Computed values

Crystal	Space group	Case	Functional	Remark	Nearest-neighbour Se–Hf distance, charge state -4 [Å]	Se dopant offset from the lattice site at q = -4 [Å]
hafnium dioxide	No. 29	Se-for-O substitution (Se(O)), on the 4a site with 3 Hf + 1 O neighbours at a mean 2.21 Å	DFT (r2SCAN)	this charge state isn't settled	2.45	0.41